First-principles data

hcp magnesium (P6_3/mmc)
functional: rSCAN
density of states within about 0.4 eV of the Fermi level: 0.364 states/eV per atom

CdTeMoO6 (P-42_1m), ultrathin sheet, 2 monolayers
functional: DFT (LDA)
ionization potential: 8.33 eV

BiSb5Te9 (Cm), ultrathin sheet, thickness 1 layer
functional: r2SCAN+D3(BJ)
calculated band gap: 0.94 eV

ordered Ge0.25Si0.75 (Cm), antimony dopant on a silicon site (site 6 of 9), 1 out of 18
functional: DFT (r2SCAN)
remark: doubtful: it includes the strain energy of another functional's geometry
substitution energy: 1.11 eV

MgRuN2 (R3m), neutral N vacancy (next to 1 Mg and 3 Ru), 28-atom cell
functional: DFT (r2SCAN)
mean outward shift of the defect site's first shell of neighbours: 0.332 Å
largest shift of a host atom: 0.493 Å

SnPtS2Se2 (Pm), ultrathin sheet, thickness 1 layer
functional: DFT (LDA)
remark: doubtful
electron affinity: 5.27 eV

AuCuFe2Bi2, thin (001)-oriented layer, ~8 Å thick, outermost Bi replaced by P
functional: DFT (PBEsol)
magnetic moment: 1.13 μB/atom

MgGaAlO4 (Imma), neutral Al-on-Mg antisite, 28-atom cell
functional: DFT (PBEsol)
mean outward shift of the defect site's first shell of neighbours: -0.126 Å
largest shift of a host atom: 0.140 Å